r2SCAN run on tungsten semicarbide (W2C), (11-20)-oriented film, thickness of about 10 Å, with substitution of the outermost W by V finished: total magnetic moment per atom = 0.3 Bohr magnetons per atom
r2SCAN run on L12 FePd3 finished: total magnetic moment per atom = 1.1 Bohr magnetons per atom; vs observed: saturation moment per atom = 1.06 μB (Cu3Au type, 300 K)
PBEsol run on tetragonal TbAg2Si2 (space group I4/mmm) finished: total magnetic moment per atom = 1.2 Bohr magnetons per atom
LAK run on tetragonal Fe4Pt2Pd2GaSi2Ge (space group I4mm) finished: total magnetic moment per atom = 0.8 Bohr magnetons per atom
PBEsol run on tetragonal Co2Ni (space group I4/mmm), (110) face, 8.6 Å thick film finished: total magnetic moment per atom = 1.4 Bohr magnetons per atom
r2SCAN run on tetragonal Co4Ga3Al (space group P4/mmm), (110) face, 4.0 Å thick film finished: total magnetic moment per atom = 0.7 Bohr magnetons per atom
r2SCAN run on orthorhombic Cs2MnSnTe4 (space group Fddd), (001) face, 12.7 Å thick film finished: total magnetic moment per atom = 0.6 Bohr magnetons per atom
r²SCAN+rVV10 run on TaRuO4 (space group I41md) finished: total magnetic moment per atom = 0.2 Bohr magnetons per atom
BEEF-vdW run on Fe4Co (space group Fmmm), (010) surface, 7.9 Å film finished: total magnetic moment per atom = 2.5 Bohr magnetons per atom
LDA run on orthorhombic MnNi5 (space group Cmmm), (010) face, 10.5 Å thick film finished: total magnetic moment per atom = 0.8 Bohr magnetons per atom
PBEsol run on VCrMnSi (space group F-43m), (110) surface, 6.0 Å film (remark: doubtful) finished: total magnetic moment per atom = 0.6 Bohr magnetons per atom
HSE06 run on perovskite YRuO3, (100) face, 11.6 Å thick film finished: total magnetic moment per atom = 0.2 Bohr magnetons per atom